gaseous IrH3, name: iridium trihydride
functional: ωB97M-V//ωB97X-D3(BJ)
remark: not checked against measurements
IE_ad: 8.84 eV
EA (vertical): 0.35 eV
EA_adiab: 0.96 eV
vertical photodetachment energy of the anion: 2.26 eV

gaseous AlBr2I, name: dibromoiodoaluminium
functional: r2SCAN-D4//ωB97X-D3(BJ)
IE_ad: 9.63 eV

gaseous MoO2Cl(OiPr), name: chloro(isopropoxo)dioxomolybdenum
functional: ωB97M-V//ωB97X-D3(BJ)
remark: not checked against measurements; the ion is at best metastable
IE_ad: 10.23 eV

gaseous SbCl2(NHMe), name: dichloro(methylamido)antimony
functional: ωB97M-V//ωB97X-D3(BJ)
remark: not checked against measurements; the ion is at best metastable
IE_ad: 8.66 eV

gaseous FeI2(CO)3, name: tricarbonyldiiodoiron
functional: r2SCAN-D4//ωB97X-D3(BJ)
remark: not checked against measurements; a ground state's spin is unsure; lacks the spin-orbit correction
IP_ad (cation rearranges during geometry optimization): 8.69 eV

gaseous SH(OiPr), name: hydrido(isopropoxo)sulfur
functional: ωB97M-V//ωB97X-D3(BJ)
remark: not checked against measurements; the ion is at best metastable
IE_ad: 8.49 eV

gaseous MoOCl(NEt2), name: chloro(diethylamido)oxomolybdenum
functional: ωB97M-V//ωB97X-D3(BJ)
remark: not checked against measurements; a ground state's spin is unsure
IE_ad: 7.36 eV
EA (vertical): 1.09 eV
EA_adiab: 1.41 eV

gaseous MoO2Cl2, name: dichlorodioxomolybdenum
functional: B2GP-PLYP-D3(BJ)//ωB97X-D3(BJ)
remark: not checked against measurements
IE_ad: 11.96 eV
EA (vertical): 1.61 eV
EA_adiab: 2.38 eV
vertical photodetachment energy of the anion: 2.72 eV

gaseous SiMe(OtBu), name: (tert-butoxo)(methyl)silicon
functional: ωB97M-V//ωB97X-D3(BJ)
remark: not checked against measurements
IE_ad: 7.60 eV

gaseous RhMe2, name: dimethylrhodium
functional: ωB97M-V//ωB97X-D3(BJ)
remark: not checked against measurements; a ground state's spin is unsure
IE_ad: 8.02 eV

gaseous Si(CF3)4, name: tetrakis(trifluoromethyl)silane
functional: PBE0-D3(BJ)//ωB97X-D3(BJ)
remark: not checked against measurements; the ion is at best metastable
IE_ad: 11.37 eV

gaseous ZnEt(CF3), name: ethyl(trifluoromethyl)zinc
functional: ωB97M-V//ωB97X-D3(BJ)
remark: not checked against measurements
IE_ad: 9.22 eV
EA_adiab: 0.20 eV
vertical photodetachment energy of the anion: 1.14 eV